Calculated properties

With RPBE, we obtain for asymmetric coincidence-site-lattice boundary Σ23 (5 -14 3)/(-5 -13 6) in bcc Mo, misoriented by 40.5°, with interstitial O (site ranked 1 of 86 from the most stable by a learned potential, 0.66 solute atoms per nm²) (remark: not checked against measurements) a segregation energy, E_seg = E(segregated) − E(most stable site in bulk Mo) of -2.33 eV.